Relaxed structures from a DFT study of Sr on Zn's site in MgZnSe2 (P-4m2)

They can include metastable forms and reference structures, such as a clean host or a free molecule. Learned potentials proposed many of the starting structures, and made any amorphous part.

A periodic cell (Mg12Se24SrZn11), relaxed in r2SCAN+rVV10:
48
Lattice="-4.0806 -8.1612 -5.8158 4.0806 -8.1612 5.8158 -8.1612 4.0806 5.8158" pbc="T T T"
Zn -6.241 -6.153 -2.957
Se -2.109 -12.288 -1.586
Se -6.063 -4.132 -1.578
Se -6.109 -8.133 -1.494
Se -2.029 -3.763 -1.255
Se -2.031 -8.484 -1.229
Mg -0.077 -12.218 -0.11
Mg -8.094 -4.132 -0.085
Mg -8.157 -8.148 0.012
Mg -4.136 -8.217 0.113
Mg -4.138 -3.997 0.09
Mg 0.06 -3.984 0.101
Se -0.333 -14.295 1.267
Se -7.789 -2.036 1.27
Se 0.011 -10.298 1.544
Se -8.145 -6.101 1.533
Se -4.082 -6.1 1.521
Se 0.003 -6.111 1.462
Se -4.124 -10.265 1.589
Se -3.992 -1.969 1.587
Se 0.058 -1.946 1.581
Zn -2.043 -10.226 2.898
Zn 2.021 -10.157 2.908
Zn -10.164 -6.166 2.93
Zn -6.106 -6.113 2.916
Zn -2.013 -6.089 2.859
Sr -10.188 -2.052 2.905
Zn -6.008 -2.011 2.94
Zn -6.157 -10.229 2.952
Zn -1.969 -2.015 2.95
Se -1.998 -8.138 4.202
Se 1.966 -8.121 4.218
Se -6.142 -12.263 4.329
Se -6.124 -8.161 4.295
Se -6.115 -4.069 4.296
Se -2.035 -4.079 4.283
Se -6.13 0.016 4.323
Mg 3.981 -8.213 5.718
Mg -4.012 -8.111 5.72
Mg -0.02 -8.155 5.804
Mg -4.069 -4.082 5.81
Mg -0.011 -4.091 5.819
Mg -8.083 -4.159 5.907
Se -4.122 -6.132 7.324
Se -0.122 -6.128 7.334
Se -4.073 -2.042 7.327
Zn -2.116 -6.124 8.737
Zn -6.133 -2.04 8.666

A periodic cell (Mg12Se24SrZn11, charge +2), relaxed in r2SCAN+rVV10 with forces of up to 0.24 eV/Å left:
48
Lattice="-4.0806 -8.1612 -5.8158 4.0806 -8.1612 5.8158 -8.1612 4.0806 5.8158" pbc="T T T"
Zn -6.805 -6.06 -2.482
Sr -3.393 -6.091 -2.192
Se -1.988 -12.307 -1.569
Se -5.974 -8.085 -1.463
Se -6.063 -4.051 -1.378
Se -1.951 -8.446 -1.272
Se -1.994 -3.73 -1.221
Mg -4.019 -12.244 -0.075
Mg -8.335 -4.012 -0.043
Mg 0.091 -8.214 0.129
Mg -8.088 -8.105 0.07
Mg -3.969 -8.39 0.239
Mg 0.047 -4.051 0.174
Mg -4.015 -3.843 0.27
Se -9.282 -2.005 1.344
Se -3.926 -6.108 1.39
Se -8.133 -6.009 1.479
Se -4.055 -10.401 1.64
Se 0.065 -10.298 1.597
Se 0.048 -6.149 1.563
Se 0.11 -1.954 1.616
Se -4.051 -1.846 1.716
Zn -6.006 -6.032 2.661
Zn -6.184 -10.27 2.853
Zn -1.99 -10.223 2.913
Zn -1.978 -6.163 2.93
Zn -1.918 -2.007 2.939
Zn -10.093 -6.162 2.957
Zn -5.672 -2.007 3.448
Se -6.069 -12.41 4.049
Se -6.061 -8.07 3.953
Se -2.063 -8.219 4.327
Se 2.076 -8.095 4.253
Se -6.105 -4.154 4.279
Se -2.001 -4.083 4.258
Se -6.106 0.095 4.387
Mg -8.021 -7.885 5.515
Mg -8.061 3.819 5.568
Mg -4.242 -8.197 5.679
Mg 0.047 -8.194 5.739
Mg -4.024 -4.181 5.794
Se -7.543 -10.183 6.553
Se 0.016 -6.154 7.236
Se -4.067 -2.082 7.23
Se -4.125 -6.239 7.276
Zn -2.064 -6.255 8.518
Zn -6.045 -2.039 8.665
Zn -6.072 -6.067 8.758

A periodic cell (Mg12Se24SrZn11, charge +4), relaxed in r2SCAN+rVV10 with forces of up to 0.12 eV/Å left:
48
Lattice="-4.0806 -8.1612 -5.8158 4.0806 -8.1612 5.8158 -8.1612 4.0806 5.8158" pbc="T T T"
Se -3.846 -6.558 -3.75
Zn -6.224 -6.368 -2.829
Se -2.479 -7.748 -2.146
Se -6.048 -4.228 -1.696
Se -2.102 -12.04 -1.527
Se -6.289 -8.299 -1.401
Se -2.096 -3.377 -0.892
Mg -8.127 -4.241 -0.234
Mg -4.165 -8.149 -0.071
Mg -12.159 -4.168 0.045
Mg -4.311 -4.084 0.124
Mg 0.073 -4.113 0.223
Se -7.539 -2.075 0.954
Se -4.076 -10.197 1.453
Se -4.108 -6.171 1.523
Se -8.211 -6.137 1.451
Se -0.022 -6.16 1.647
Se -0.108 -2.062 1.64
Se -4.007 -2.034 1.648
Se 0.099 -10.386 1.679
Sr -9.452 -0.93 2.731
Zn -6.141 -10.311 2.783
Zn -2.109 -10.317 2.842
Zn -6.179 -6.264 2.826
Zn -10.215 -6.03 2.767
Zn -2.123 -6.129 2.912
Zn -6.056 -2.175 2.918
Zn 2.073 -5.931 2.959
Zn 2.075 -9.854 3.11
Zn -2.068 -2.167 3.104
Se -1.854 -8.252 4.139
Se -6.159 -12.309 4.215
Se -6.08 -8.292 4.212
Se -6.284 -4.21 4.235
Se -6.323 -0.11 4.225
Se 2.11 -7.859 4.43
Se -2.121 -4.223 4.395
Mg -3.929 -8.027 5.516
Mg -8.121 -7.864 5.534
Mg -4.218 -4.156 5.813
Mg -4.287 -0.09 5.83
Mg 0.031 -8.209 5.856
Mg -0.035 -4.134 5.855
Mg -7.826 -4.171 6.19
Se -4.162 -2.115 7.329
Se -4.194 -6.246 7.378
Se -0.014 -6.186 7.364
Zn -2.068 -6.19 8.69

A periodic cell (Mg12Se24SrZn11, charge +3, atomic moments summing to 0.7 μB), relaxed in r2SCAN+rVV10 with forces of up to 0.11 eV/Å left:
48
Lattice="-4.0806 -8.1612 -5.8158 4.0806 -8.1612 5.8158 -8.1612 4.0806 5.8158" pbc="T T T"
Se -3.871 -6.588 -3.742
Zn -6.245 -6.364 -2.806
Se -2.478 -7.723 -2.105
Se -6.089 -4.227 -1.675
Se -2.091 -12.056 -1.522
Se -6.3 -8.296 -1.389
Se -2.159 -3.391 -0.948
Mg -8.149 -4.275 -0.202
Mg -4.181 -8.136 -0.055
Mg -4.346 -4.068 0.139
Mg 0.019 -4.054 0.175
Se -7.57 -2.138 1.017
Se -4.069 -10.198 1.452
Se -8.214 -6.165 1.497
Se -4.097 -6.159 1.524
Se -0.003 -6.104 1.588
Se -0.082 -2.056 1.636
Se 0.088 -10.37 1.661
Se -4.02 -2.045 1.651
Sr -9.52 -0.917 2.676
Zn -6.135 -10.312 2.787
Zn -6.152 -6.262 2.837
Zn -10.243 -6.003 2.805
Zn -2.111 -10.306 2.876
Zn -2.077 -6.127 2.892
Zn -6.051 -2.152 2.947
Zn 2.083 -9.859 3.094
Zn -2.055 -2.148 3.08
Se -1.836 -8.222 4.119
Se -6.161 -12.32 4.215
Se -6.047 -8.302 4.236
Se -6.327 -0.09 4.236
Se -6.25 -4.21 4.253
Se 2.104 -7.861 4.419
Se -2.087 -4.206 4.372
Mg -3.868 -8.115 5.528
Mg -8.107 -7.829 5.506
Mg -4.17 -4.179 5.8
Mg -4.296 -0.09 5.845
Mg 0.025 -8.232 5.853
Mg -0.026 -4.138 5.859
Mg -8.087 3.976 5.854
Mg -7.798 -4.144 6.202
Se -0.012 -6.195 7.349
Se -4.148 -2.133 7.321
Se -4.185 -6.273 7.353
Zn -2.07 -6.192 8.674
Zn -6.089 -1.855 8.749

A periodic cell (Mg24Se48SrZn23), relaxed in r2SCAN+rVV10:
96
Lattice="0 8.1612 11.6317 8.1612 -12.2419 0 8.1612 12.2419 0" pbc="T T T"
Mg 8.163 -4.073 0.007
Mg 12.247 -4.068 -0.001
Mg 8.175 0.002 0.013
Mg 12.23 0 0.009
Se 7.836 -10.188 1.278
Se 4.404 2.057 1.282
Se 8.168 -6.116 1.528
Se 4.069 -2.053 1.535
Se 8.152 -2.034 1.533
Se 12.242 -2.034 1.536
Se 8.234 2.048 1.514
Se 12.172 2.048 1.508
Se 4.071 6.133 1.52
Se 8.155 6.104 1.506
Se 12.247 6.108 1.507
Se 8.168 10.191 1.541
Zn 6.118 -6.122 2.896
Zn 10.202 -5.968 2.907
Zn 6.114 -2.039 2.914
Zn 10.197 -1.971 2.9
Zn 6.225 2.049 2.896
Zn 10.205 2.035 2.927
Zn 14.179 2.04 2.89
Sr 2.032 2.053 2.943
Zn 10.199 6.049 2.873
Zn 6.119 6.12 2.892
Zn 10.2 10.054 2.928
Zn 6.12 10.199 2.917
Se 6.117 -4.083 4.286
Se 10.193 -3.964 4.304
Se 6.115 0.011 4.289
Se 10.198 0.022 4.317
Se 14.284 0.008 4.289
Se 6.119 4.083 4.284
Se 10.202 4.056 4.292
Se 14.293 4.078 4.275
Se 10.192 8.032 4.289
Se 6.113 8.152 4.29
Se 2.042 4.466 4.523
Se 10.194 11.874 4.535
Mg 8.151 -4.069 5.817
Mg 8.15 -0.001 5.824
Mg 12.245 -0.002 5.824
Mg 8.163 4.069 5.803
Mg 12.244 4.069 5.798
Mg 8.154 8.137 5.812
Mg 12.234 8.137 5.806
Mg 4.074 8.175 5.821
Mg 4.129 -0.07 5.896
Mg 4.133 4.177 5.885
Mg 16.276 4.178 5.879
Mg 8.104 12.172 5.901
Se 8.161 -2.037 7.349
Se 8.161 2.044 7.338
Se 12.241 2.043 7.333
Se 4.067 2.062 7.298
Se 8.174 6.096 7.331
Se 12.223 6.094 7.326
Se 8.178 14.305 7.295
Se 8.144 -6.058 7.403
Se 4.11 6.189 7.407
Se 8.129 10.134 7.392
Se 12.261 10.133 7.385
Se 4.076 10.207 7.357
Zn 6.133 -2.061 8.738
Zn 10.197 -2.039 8.728
Zn 10.201 2.046 8.716
Zn 6.102 2.067 8.687
Zn 2.048 6.133 8.748
Zn 6.17 6.111 8.734
Zn 10.201 6.111 8.725
Zn 14.239 6.111 8.716
Zn 10.196 10.18 8.727
Zn 6.142 14.315 8.68
Zn 10.202 14.289 8.706
Zn 6.099 10.181 8.755
Se 6.066 0.032 10.039
Se 6.164 12.282 10.036
Se 10.191 0.009 10.105
Se 2.042 4.075 10.106
Se 6.126 4.074 10.111
Se 10.201 4.077 10.113
Se 14.284 4.076 10.102
Se 6.168 8.127 10.094
Se 10.201 8.142 10.111
Se 14.23 8.131 10.084
Se 2.034 8.173 10.132
Se 10.197 12.245 10.075
Mg 8.091 0.067 11.544
Mg 4.133 12.309 11.541
Mg 4.084 4.077 11.63
Mg 4.13 8.105 11.578
Mg 16.261 8.102 11.574
Mg 8.161 12.235 11.607
Mg 12.23 12.239 11.608
Mg 8.16 16.32 11.63

A periodic cell (Mg12Se24SrZn11, charge +2), relaxed in HSE06:
48
Lattice="-4.0806 -8.1612 -5.8158 4.0806 -8.1612 5.8158 -8.1612 4.0806 5.8158" pbc="T T T"
Zn -6.814 -6.062 -2.486
Sr -3.382 -6.092 -2.17
Se -1.982 -12.304 -1.563
Se -5.97 -8.084 -1.46
Se -6.059 -4.057 -1.373
Se -1.962 -8.436 -1.269
Se -2 -3.736 -1.219
Mg -4.017 -12.239 -0.08
Mg -8.329 -4.01 -0.043
Mg 0.082 -8.213 0.129
Mg -8.087 -8.107 0.07
Mg -3.975 -8.393 0.244
Mg 0.042 -4.05 0.175
Mg -4.016 -3.842 0.271
Se -9.269 -2.004 1.335
Se -3.925 -6.109 1.382
Se -8.137 -6.009 1.471
Se -4.054 -10.407 1.641
Se 0.065 -10.298 1.586
Se 0.049 -6.149 1.559
Se 0.1 -1.953 1.607
Se -4.059 -1.841 1.707
Zn -6.009 -6.034 2.662
Zn -6.185 -10.267 2.851
Zn -1.985 -10.223 2.915
Zn -1.977 -6.157 2.933
Zn -1.928 -2.01 2.94
Zn -10.103 -6.158 2.954
Zn -5.681 -2.011 3.449
Se -6.062 -8.075 3.965
Se -6.063 -12.399 4.059
Se -2.064 -8.216 4.331
Se 2.083 -8.101 4.263
Se -6.113 -4.164 4.292
Se -2.004 -4.081 4.269
Se -6.11 0.1 4.396
Mg -8.018 -7.89 5.516
Mg -8.052 3.821 5.567
Mg -4.24 -8.199 5.674
Mg 0.047 -8.195 5.734
Mg -4.028 -4.179 5.793
Se -7.49 -10.184 6.545
Se 0.006 -6.152 7.224
Se -4.066 -2.082 7.221
Se -4.127 -6.24 7.261
Zn -2.073 -6.249 8.522
Zn -6.041 -2.042 8.668
Zn -6.07 -6.072 8.753

A periodic cell (Mg12Se24SrZn11), relaxed in HSE06 with forces of up to 0.13 eV/Å left:
48
Lattice="-4.0806 -8.1612 -5.8158 4.0806 -8.1612 5.8158 -8.1612 4.0806 5.8158" pbc="T T T"
Zn -6.231 -6.154 -2.958
Se -2.107 -12.285 -1.585
Se -6.06 -4.133 -1.574
Se -6.105 -8.133 -1.489
Se -2.026 -3.787 -1.268
Se -2.03 -8.456 -1.245
Mg -0.075 -12.223 -0.105
Mg -8.095 -4.127 -0.083
Mg -8.155 -8.147 0.012
Mg -4.129 -8.215 0.111
Mg -4.131 -3.999 0.087
Mg 0.056 -3.986 0.098
Se -0.31 -14.296 1.279
Se -7.819 -2.036 1.285
Se 0.014 -10.298 1.541
Se -8.146 -6.1 1.53
Se -4.082 -6.1 1.519
Se 0.001 -6.111 1.46
Se -4.123 -10.265 1.587
Se -3.999 -1.969 1.585
Se 0.058 -1.947 1.579
Zn -6.156 -10.227 2.95
Zn -2.041 -10.228 2.899
Zn 2.021 -10.167 2.91
Zn -10.164 -6.159 2.932
Zn -6.107 -6.112 2.916
Zn -2.014 -6.089 2.86
Sr -10.194 -2.049 2.903
Zn -6.019 -2.009 2.937
Zn -1.972 -2.014 2.951
Se -2 -8.139 4.204
Se 1.969 -8.126 4.219
Se -6.143 -12.26 4.33
Se -6.126 -8.16 4.298
Se -6.117 -4.067 4.298
Se -2.035 -4.079 4.285
Se -6.131 0.017 4.325
Mg 3.983 -8.208 5.723
Mg -4.014 -8.116 5.722
Mg -0.02 -8.155 5.802
Mg -4.069 -4.083 5.81
Mg -0.011 -4.093 5.82
Mg -8.088 -4.157 5.904
Se -4.122 -6.135 7.321
Se -0.116 -6.13 7.333
Se -4.073 -2.041 7.325
Zn -2.113 -6.122 8.735
Zn -6.134 -2.041 8.666

A periodic cell (Mg12Se24SrZn11, charge +1, net moment 1 μB), relaxed in HSE06:
48
Lattice="-4.0806 -8.1612 -5.8158 4.0806 -8.1612 5.8158 -8.1612 4.0806 5.8158" pbc="T T T"
Zn -6.223 -6.175 -2.948
Sr -2.059 -5.858 -2.74
Se -2.102 -12.346 -1.583
Se -6.066 -4.139 -1.564
Se -6.119 -8.14 -1.472
Se -2.037 -8.41 -1.335
Se -2.048 -3.375 -1.104
Mg -8.119 -4.153 -0.065
Mg -4.111 -8.233 0.08
Mg 0.106 -3.962 0.177
Mg -4.229 -3.948 0.162
Se -0.271 -14.31 1.311
Se -7.911 -2.067 1.328
Se -0.021 -6.157 1.434
Se -0.019 -10.313 1.488
Se -8.141 -6.151 1.512
Se -4.053 -6.105 1.475
Se -4.103 -10.271 1.559
Se -4.036 -1.937 1.638
Se 0.05 -1.943 1.638
Zn -6.135 -10.242 2.926
Zn -2.052 -10.249 2.904
Zn -10.133 -6.183 2.927
Zn -6.095 -6.138 2.875
Zn -2.028 -6.105 2.866
Zn -6.085 -2.036 2.947
Zn -1.995 -2.017 2.989
Se -1.987 -8.163 4.197
Se -6.128 -12.275 4.303
Se -6.107 -8.178 4.261
Se 1.998 -8.194 4.269
Se -6.112 -4.108 4.272
Se -2.023 -4.103 4.277
Se -6.172 -0.005 4.33
Mg -8.204 -8.198 5.676
Mg -4.013 -8.182 5.695
Mg -0.051 -8.163 5.827
Mg -8.104 -4.184 5.827
Mg -4.066 -4.111 5.765
Mg -0.013 -4.111 5.821
Mg -4.098 -0.029 5.817
Mg -8.174 4.016 5.767
Se -4.071 -6.167 7.273
Se -0.098 -6.137 7.336
Se -4.071 -2.097 7.311
Zn -6.124 -6.033 8.514
Zn -6.134 -2.05 8.591
Zn -2.091 -6.142 8.745

A periodic cell (Mg12Se24SrZn11, charge +4), relaxed in HSE06 with forces of up to 0.17 eV/Å left:
48
Lattice="-4.0806 -8.1612 -5.8158 4.0806 -8.1612 5.8158 -8.1612 4.0806 5.8158" pbc="T T T"
Se -3.834 -6.571 -3.747
Zn -6.222 -6.361 -2.817
Se -2.514 -7.747 -2.16
Se -6.049 -4.215 -1.681
Se -2.104 -12.047 -1.523
Se -6.292 -8.303 -1.396
Se -2.097 -3.341 -0.863
Mg -8.129 -4.249 -0.235
Mg -4.172 -8.146 -0.067
Mg -12.15 -4.17 0.044
Mg -4.316 -4.102 0.125
Mg 0.083 -4.12 0.218
Se -7.502 -2.069 0.937
Se -4.079 -10.192 1.439
Se -8.213 -6.142 1.448
Se -4.109 -6.176 1.524
Se -0.022 -6.163 1.643
Se -0.127 -2.063 1.623
Se -4.011 -2.032 1.61
Se 0.098 -10.382 1.674
Sr -9.455 -0.929 2.741
Zn -6.142 -10.31 2.777
Zn -2.113 -10.314 2.838
Zn -6.178 -6.268 2.83
Zn -10.226 -6.037 2.764
Zn -2.12 -6.134 2.918
Zn -6.047 -2.179 2.932
Zn 2.074 -9.84 3.104
Zn -2.077 -2.172 3.105
Se -6.159 -12.304 4.22
Se -6.078 -8.297 4.223
Se -1.854 -8.261 4.153
Se -6.271 -4.217 4.244
Se -6.32 -0.104 4.219
Se 2.112 -7.864 4.447
Se -2.122 -4.224 4.405
Mg -3.929 -8.022 5.511
Mg -8.12 -7.846 5.524
Mg -4.217 -4.169 5.819
Mg -4.292 -0.093 5.831
Mg 0.028 -8.19 5.852
Mg -0.034 -4.131 5.856
Mg -7.807 -4.169 6.195
Se -4.162 -2.121 7.316
Se -4.199 -6.262 7.378
Se -0.008 -6.179 7.362
Zn -2.07 -6.183 8.685
Zn -6.086 -1.858 8.771

A periodic cell (Mg12Se24SrZn11, charge +4), relaxed in HSE06:
48
Lattice="-4.0806 -8.1612 -5.8158 4.0806 -8.1612 5.8158 -8.1612 4.0806 5.8158" pbc="T T T"
Se -3.92 -6.595 -3.853
Zn -6.259 -6.322 -2.867
Se -2.555 -7.749 -2.26
Se -5.994 -4.233 -1.666
Se -2.141 -11.993 -1.593
Se -6.315 -8.286 -1.479
Se -1.99 -3.275 -0.773
Mg -8.022 -4.274 -0.18
Mg -4.194 -8.166 -0.129
Mg -12.129 -4.138 -0.07
Mg -4.268 -4.078 0.154
Se -7.49 -2.138 1.172
Se -4.036 -10.183 1.412
Se -8.2 -6.169 1.495
Se -4.125 -6.202 1.469
Se -0.32 -2.042 1.492
Se -0.013 -6.164 1.623
Se -4.364 -2.017 1.594
Se 0.181 -10.504 1.751
Sr -9.703 -0.79 2.63
Zn -10.291 -6.012 2.686
Zn -6.083 -10.308 2.789
Zn -6.134 -6.321 2.849
Zn -2.085 -10.332 2.86
Zn -2.134 -6.165 2.872
Zn 2.178 -9.788 3.145
Zn -2.278 -2.149 3.055
Zn -6.174 -2.194 3.262
Se -1.86 -8.24 4.101
Se -6.046 -12.3 4.245
Se -6.025 -8.336 4.295
Se -2.157 -4.202 4.308
Se -6.224 -0.032 4.302
Se 2.096 -7.796 4.433
Se -6.264 -4.321 4.359
Mg -8.139 -7.747 5.429
Mg -3.831 -8.141 5.57
Mg -0.011 -8.169 5.818
Mg -4.156 -4.225 5.846
Mg -0.08 -4.084 5.787
Mg -4.209 -0.108 5.878
Mg -7.977 -0.09 6.035
Mg -7.731 -4.239 6.358
Se -0.007 -6.133 7.286
Se -4.107 -2.158 7.332
Se -4.135 -6.298 7.406
Zn -2.003 -6.158 8.681
Zn -6.071 -1.826 8.725

A periodic cell (Mg12Se24SrZn11, charge +3, net moment 1 μB), relaxed in HSE06 with forces of up to 0.19 eV/Å left:
48
Lattice="-4.0806 -8.1612 -5.8158 4.0806 -8.1612 5.8158 -8.1612 4.0806 5.8158" pbc="T T T"
Se -3.851 -6.598 -3.743
Zn -6.236 -6.361 -2.801
Se -2.509 -7.713 -2.119
Se -6.094 -4.218 -1.667
Se -2.091 -12.054 -1.515
Se -6.304 -8.301 -1.383
Se -2.168 -3.371 -0.925
Mg -8.15 -4.28 -0.2
Mg -4.186 -8.133 -0.055
Mg -12.159 -4.187 0.039
Mg -4.362 -4.089 0.142
Mg 0.028 -4.056 0.175
Se -7.558 -2.137 1.011
Se -4.072 -10.191 1.438
Se -8.207 -6.167 1.495
Se -4.097 -6.167 1.526
Se -0.001 -6.107 1.581
Se -0.087 -2.055 1.625
Se -4.024 -2.047 1.61
Se 0.089 -10.365 1.652
Sr -9.531 -0.917 2.673
Zn -6.133 -10.309 2.788
Zn -6.15 -6.266 2.844
Zn -10.243 -6.004 2.799
Zn -2.112 -10.303 2.868
Zn -2.073 -6.127 2.898
Zn -6.049 -2.16 2.95
Zn 2.079 -9.845 3.089
Zn -2.063 -2.151 3.074
Se -1.837 -8.224 4.124
Se -6.16 -12.315 4.222
Se -6.044 -8.305 4.249
Se -6.326 -0.091 4.231
Se -6.236 -4.217 4.261
Se 2.107 -7.864 4.434
Se -2.088 -4.202 4.384
Mg -3.863 -8.116 5.527
Mg -8.105 -7.822 5.501
Mg 0.021 -8.214 5.847
Mg -4.172 -4.192 5.811
Mg -4.303 -0.09 5.85
Mg -0.024 -4.134 5.861
Mg -7.785 -4.143 6.197
Se -4.146 -2.138 7.315
Se -4.191 -6.29 7.358
Se -0.006 -6.189 7.35
Zn -2.072 -6.188 8.675
Zn -6.089 -1.856 8.751

A periodic cell (Mg12Se24SrZn11, charge +2), relaxed in DD-RSH-CAM:
48
Lattice="-4.0806 -8.1612 -5.8158 4.0806 -8.1612 5.8158 -8.1612 4.0806 5.8158" pbc="T T T"
Zn -6.828 -6.057 -2.481
Sr -3.386 -6.093 -2.165
Se -1.98 -12.301 -1.546
Se -5.967 -8.081 -1.449
Se -6.058 -4.053 -1.353
Se -1.96 -8.429 -1.262
Se -1.995 -3.746 -1.213
Mg -4.018 -12.239 -0.082
Mg -8.328 -4.004 -0.038
Mg 0.082 -8.212 0.128
Mg -8.081 -8.108 0.072
Mg -3.974 -8.39 0.239
Mg 0.045 -4.05 0.173
Mg -4.012 -3.844 0.267
Se -9.275 -2.003 1.333
Se -3.924 -6.109 1.365
Se 0.049 -6.149 1.547
Se -8.134 -6.008 1.453
Se -4.055 -10.404 1.626
Se 0.065 -10.297 1.57
Se 0.097 -1.954 1.592
Se -4.071 -1.843 1.692
Zn -6.007 -6.029 2.662
Zn -6.186 -10.269 2.851
Zn -1.985 -10.226 2.916
Zn -10.102 -6.154 2.95
Zn -1.979 -6.16 2.935
Zn -1.932 -2.006 2.939
Zn -5.697 -2.01 3.444
Se -6.063 -8.074 3.975
Se -6.055 -12.404 4.069
Se -2.067 -8.22 4.349
Se 2.087 -8.104 4.281
Se -6.113 -4.17 4.309
Se -2.005 -4.079 4.279
Se -6.103 0.107 4.414
Mg -8.015 -7.898 5.521
Mg -8.045 3.827 5.57
Mg -4.244 -8.2 5.674
Mg 0.047 -8.196 5.733
Mg -4.027 -4.181 5.791
Se -7.485 -10.185 6.554
Se -4.128 -6.241 7.243
Se 0.011 -6.152 7.204
Se -4.067 -2.084 7.203
Zn -2.072 -6.255 8.514
Zn -6.04 -2.042 8.67
Zn -6.069 -6.075 8.752

A periodic cell (Mg12Se24SrZn11), relaxed in DD-RSH-CAM:
48
Lattice="-4.0806 -8.1612 -5.8158 4.0806 -8.1612 5.8158 -8.1612 4.0806 5.8158" pbc="T T T"
Zn -6.231 -6.154 -2.953
Se -2.108 -12.284 -1.566
Se -6.06 -4.13 -1.557
Se -6.106 -8.135 -1.474
Se -2.025 -3.784 -1.251
Se -2.031 -8.459 -1.23
Mg -0.073 -12.222 -0.104
Mg -8.096 -4.128 -0.082
Mg -8.154 -8.147 0.012
Mg -4.129 -8.214 0.112
Mg -4.13 -4.002 0.087
Mg 0.058 -3.99 0.098
Se -0.317 -14.296 1.262
Se -7.819 -2.036 1.269
Se 0.013 -10.295 1.526
Se -8.146 -6.101 1.514
Se -4.083 -6.1 1.506
Se 0.002 -6.112 1.45
Se -4.122 -10.265 1.57
Se -4.002 -1.969 1.566
Se 0.053 -1.95 1.563
Zn -6.155 -10.226 2.948
Zn -2.041 -10.227 2.899
Zn 2.023 -10.166 2.909
Zn -10.165 -6.16 2.931
Zn -6.108 -6.111 2.916
Zn -2.015 -6.089 2.862
Sr -10.195 -2.049 2.903
Zn -6.021 -2.009 2.937
Zn -1.976 -2.014 2.951
Se -2 -8.14 4.22
Se 1.97 -8.127 4.237
Se -6.14 -12.261 4.342
Se -6.125 -8.159 4.31
Se -6.116 -4.068 4.313
Se -2.037 -4.079 4.3
Se -6.128 0.018 4.34
Mg 3.987 -8.209 5.722
Mg -4.015 -8.116 5.721
Mg -0.021 -8.154 5.801
Mg -4.069 -4.083 5.809
Mg -0.013 -4.093 5.82
Mg -8.088 -4.154 5.904
Se -4.118 -6.133 7.305
Se -0.111 -6.13 7.315
Se -4.073 -2.041 7.309
Zn -2.109 -6.122 8.733
Zn -6.133 -2.041 8.668

A periodic cell (Mg12Se24SrZn11, charge +1, net moment 1 μB), relaxed in DD-RSH-CAM with forces of up to 0.12 eV/Å left:
48
Lattice="-4.0806 -8.1612 -5.8158 4.0806 -8.1612 5.8158 -8.1612 4.0806 5.8158" pbc="T T T"
Zn -6.216 -6.176 -2.948
Sr -2.062 -5.866 -2.749
Se -2.102 -12.349 -1.573
Se -6.118 -8.14 -1.456
Se -6.065 -4.14 -1.549
Se -2.039 -8.378 -1.338
Se -2.048 -3.377 -1.104
Mg -8.12 -4.149 -0.06
Mg -4.107 -8.232 0.076
Mg 0.109 -3.961 0.18
Mg -4.233 -3.948 0.165
Se -0.245 -14.306 1.316
Se -7.939 -2.067 1.332
Se -0.022 -6.157 1.415
Se -4.105 -10.27 1.544
Se -0.025 -10.316 1.467
Se -8.142 -6.148 1.497
Se -4.052 -6.104 1.457
Se -4.039 -1.938 1.625
Se 0.05 -1.942 1.624
Zn -6.136 -10.241 2.925
Zn -2.054 -10.249 2.903
Zn -10.131 -6.175 2.933
Zn -6.094 -6.139 2.873
Zn -2.028 -6.105 2.865
Zn -6.093 -2.038 2.945
Zn -1.994 -2.016 2.991
Se -1.989 -8.164 4.211
Se -6.125 -12.274 4.318
Se -6.108 -8.178 4.277
Se 2 -8.222 4.303
Se -6.113 -4.109 4.287
Se -2.023 -4.104 4.292
Se -6.173 -0.006 4.344
Mg -8.205 -8.203 5.677
Mg -4.015 -8.189 5.697
Mg -0.059 -8.161 5.834
Mg -8.111 -4.182 5.822
Mg -4.065 -4.11 5.765
Mg -0.011 -4.109 5.819
Mg -4.096 -0.028 5.818
Mg -8.162 4.024 5.779
Se -4.062 -6.172 7.251
Se -0.094 -6.133 7.322
Se -4.073 -2.096 7.296
Zn -6.123 -6.03 8.492
Zn -6.136 -2.063 8.597
Zn -2.088 -6.141 8.744

A periodic cell (Mg12Se24SrZn11, charge +4), relaxed in DD-RSH-CAM:
48
Lattice="-4.0806 -8.1612 -5.8158 4.0806 -8.1612 5.8158 -8.1612 4.0806 5.8158" pbc="T T T"
Se -3.816 -6.561 -3.758
Zn -6.221 -6.358 -2.822
Se -2.512 -7.723 -2.143
Se -6.054 -4.213 -1.669
Se -2.105 -12.038 -1.507
Se -6.301 -8.3 -1.392
Se -2.094 -3.364 -0.849
Mg -8.128 -4.251 -0.229
Mg -4.188 -8.143 -0.072
Mg -12.141 -4.163 0.045
Mg -4.32 -4.129 0.115
Mg 0.096 -4.131 0.221
Se -7.525 -2.07 0.959
Se -4.074 -10.184 1.419
Se -8.219 -6.148 1.433
Se -4.106 -6.184 1.51
Se -0.022 -6.169 1.622
Se -0.14 -2.066 1.596
Se -4.007 -2.043 1.55
Se 0.101 -10.376 1.665
Sr -9.441 -0.922 2.749
Zn -6.143 -10.308 2.767
Zn -2.113 -10.309 2.841
Zn -6.18 -6.279 2.823
Zn -10.232 -6.031 2.765
Zn -2.114 -6.135 2.917
Zn -6.033 -2.192 2.948
Zn 2.074 -5.934 2.955
Zn 2.071 -9.823 3.109
Zn -2.087 -2.176 3.109
Se -6.152 -12.299 4.236
Se -6.082 -8.305 4.244
Se -1.858 -8.258 4.173
Se -6.322 -0.111 4.228
Se -6.255 -4.233 4.259
Se -2.123 -4.227 4.418
Se 2.118 -7.851 4.473
Mg -3.933 -8.028 5.513
Mg -8.123 -7.837 5.524
Mg 0.025 -8.163 5.848
Mg -4.208 -4.181 5.827
Mg -4.292 -0.095 5.83
Mg -0.036 -4.122 5.854
Mg -7.806 -4.17 6.188
Se -0.009 -6.161 7.348
Se -4.169 -2.128 7.298
Se -4.205 -6.275 7.375
Zn -2.07 -6.179 8.686
